Calculated properties

| compound | case | theory | remark | ΔEa,app (covered − clean), with gas-phase reference states [eV] |
|---|---|---|---|---|
| CoH(PF3)4* → CoH(PF3)3* + PF3* step on a mixed Co/Si-terminated CoSi(100) slab carrying 2.6 co-adsorbed PF3 per nm² beforehand | A = 1.56 nm² | rev-vdW-DF2 | this method missed its lab check on clean surfaces' barriers; an earlier saddle may be higher; the clean surface's value is doubtful | -0.42 |